Computed values

ωB97X-D3(BJ) run on gaseous ZrF(NMe2)2⁺, singlet, cation of: bis(dimethylamido)fluorozirconium finished: net Hirshfeld charge on the Zr atom = 1.07 e, net Hirshfeld charge on the F atom = -0.25 e, q_Hirshfeld per NMe2 ligand = 0.09 e
DFT-PBEsol run on polar Pca2₁ phase of ZrO2 with 6.25 cat.% Ti, clamped to the polar phase's (001) plane at 0% biaxial strain, in its own lowest orientation, one quasi-random Zr30Ti2O64 cell (remark: not checked against measurements) finished: shortest pseudocubic lattice parameter = 5.030 angstrom, intermediate-length cell edge in the pseudocubic setting = 5.056 angstrom, longest cell edge in the pseudocubic setting = 5.249 angstrom
DD-PBE0 on HSE06 geometries run on zinc blende boron nitride, point defect Vac_B, charge -1, spin 1, about Cs symmetry finished: total spin population on the B atoms = -0.03 electrons, total spin population on the N atoms = 2.03 electrons
r²SCAN+rVV10 run on clean (001) surface of silicon with 2×1 periodicity, reaction C2H4(g) → C2H4* (addition to dangling bonds; one C atom bonds to each site) at neighbouring atoms of two dimers in one row (bare Si and bare Si), 2.36 nm² cell finished: TS bond distance C-Si, shorter of the two bonds formed in the reaction = 2.14 angstrom, TS bond distance C-Si, longer of the two bonds formed in the reaction = 3.32 angstrom, νi(TS), lower bound = 91 cm-1